Computed values

| Formula | Symmetry | Functional | Shear modulus [GPa] | Young's modulus [GPa] |
|---|---|---|---|---|
| orthorhombic Cr₄AlB₄ | No. 71 | r²SCAN | 214.9 | 498 |